Computed values

According to PBE+D3(BJ), beta-InSe [P63/mmc] (-4.5% biaxial strain in the (0001) plane) has an effective mass of electrons of 0.11 m_0. As measured, unstrained InSe (phase not stated) has an electron mass of 0.143 m_e.

According to DFT (PBEsol), Co₇PtGe₇Si [No. 8] ((010) plane strained biaxially by -1%) has an atomic volume of 12.9 Å^3/atom.